DFT results

r²SCAN+rVV10 run on C14H12F2N6O2S [#2] finished: energy offset between the first and second valence bands = 0.15 eV
r²SCAN run on LuHS [#187] finished: energy offset between the first and second valence bands = 1.54 eV
r²SCAN run on β-Na2ThF6 finished: energy offset between the first and second valence bands = 0.00 eV
r²SCAN run on Na4(SeO4)2·3H2O [Fdd2] finished: energy offset between the first and second valence bands = 0.00 eV
r²SCAN+rVV10 run on PbGeTe2 [#166] finished: energy offset between the first and second valence bands = 1.10 eV
r²SCAN run on LiSbF4 [#198] finished: energy offset between the first and second valence bands = 0.00 eV
r²SCAN run on BaSi2O2N2 [#60] finished: energy offset between the first and second valence bands = 0.00 eV
r²SCAN run on Sr3MgGeN4 [#52] finished: energy offset between the first and second valence bands = 0.00 eV
r²SCAN+rVV10 run on C20H8S2 [#14] finished: energy offset between the first and second valence bands = 0.00 eV
r²SCAN+rVV10 run on C8H8N4S [#2] finished: energy offset between the first and second valence bands = 0.38 eV
r²SCAN+rVV10 run on Cd2Sn2AsP3 [C2] finished: energy offset between the first and second valence bands = 0.05 eV
r²SCAN+rVV10 run on C13H19N3O2 [#4] finished: energy offset between the first and second valence bands = 0.00 eV
r²SCAN run on wolframite-type MgMoO4 finished: energy offset between the first and second valence bands = 0.01 eV
r²SCAN run on ZnTiO3 [#36] finished: energy offset between the first and second valence bands = 0.20 eV
r²SCAN run on AgRhS2 [#166] finished: energy offset between the first and second valence bands = 0.02 eV
r²SCAN+rVV10 run on Ag3InAl2Se6 [I-4] finished: energy offset between the first and second valence bands = 0.01 eV
r²SCAN+rVV10 run on LiGaBr3 [#11] finished: energy offset between the first and second valence bands = 0.00 eV
r²SCAN run on BaMgGe [#194] finished: energy offset between the first and second valence bands = 0.00 eV
r²SCAN+rVV10 run on CaAgScCl6 [#163] finished: energy offset between the first and second valence bands = 0.00 eV
r²SCAN run on Hf2PdPtSn2 [#6] finished: energy offset between the first and second valence bands = 0.00 eV
r²SCAN+rVV10 run on Cs5PTe [#123] finished: energy offset between the first and second valence bands = 0.40 eV
r²SCAN run on LiBSe3 [P-1] finished: energy offset between the first and second valence bands = 0.35 eV
r²SCAN run on K3LuSi3O9 [Pmn21] finished: energy offset between the first and second valence bands = 0.00 eV
r²SCAN+rVV10 run on HfGeS3 [#62] finished: energy offset between the first and second valence bands = 0.00 eV